Simulation summary

crystal  system  method  remark  result
S diffusion along the Σ5 (001) twist grain boundary in fcc Ir  -  PBEsol  the same calculation in r2SCAN missed its lab check  ΔE_sub of S relative to the most stable S state there 0.00 eV; relative energy of the substitutional S–vacancy pair on Ir sites, referenced to the most stable S state there 0.71 eV; E(S interstitial or interstitialcy) − E(most stable S state there) 1.09 eV
S diffusion along the coincidence interface of Cu(111) with O-terminated α-quartz SiO2(0001)  domain-matched at 4:1 surface unit cells, 0° twist, SiO2 carrying strains of 2.8% and 2.8%  RPBE  the same calculation in r2SCAN missed its lab check; an idealized interface  ΔE_sub of S relative to the most stable S state there 0.00 eV; relative energy of the substitutional S–vacancy pair on Cu sites, referenced to the most stable S state there 0.14 eV; E(S interstitial or interstitialcy) − E(most stable S state there) 0.63 eV
S transport along the coincidence interface of Cu(111) with α-Al2O3(0001), Al-terminated  domain-matched at 13:4 surface unit cells, 13.9° twist, Al2O3 carrying strains of -4.2% and -4.2%  RPBE  the same calculation in r2SCAN missed its lab check; an idealized interface; the cell's two interfaces act on each other across the thin layer  ΔE_sub of S relative to the most stable S state there 0.22 eV
volume diffusion of sulfur in ruthenium  -  PBEsol  the same calculation in r2SCAN missed its lab check  ΔE_sub of S relative to the most stable S state there 0.00 eV; relative energy of the substitutional S–vacancy pair on Ru sites, referenced to the most stable S state there 2.05 eV; E(S interstitial or interstitialcy) − E(most stable S state there) 2.24 eV
S diffusion along the coincidence interface of Cu(111) with two sheets of graphene  commensurate 12:13 surface cells, θ = 16.1°, ε(graphene) = -1.5%, -1.5%  RPBE+D4  the same calculation in r2SCAN missed its lab check; an idealized interface  ΔE_sub of S relative to the most stable S state there 0.00 eV; relative energy of the substitutional S–vacancy pair on Cu sites, referenced to the most stable S state there 0.77 eV; E(S interstitial or interstitialcy) − E(most stable S state there) 1.07 eV
S transport along the coincidence interface of Ir(111) with α-Al2O3(0001), Al-terminated  domain-matched at 3:1 surface unit cells, 30° twist, Al2O3 carrying strains of -1.1% and -1.1%  r2SCAN  this method missed its lab check; an idealized interface; the cell's two interfaces act on each other across the thin layer  ΔE_sub of S relative to the most stable S state there 0.00 eV; relative energy of the substitutional S–vacancy pair on Ir sites, referenced to the most stable S state there 0.13 eV; E(S interstitial or interstitialcy) − E(most stable S state there) 1.34 eV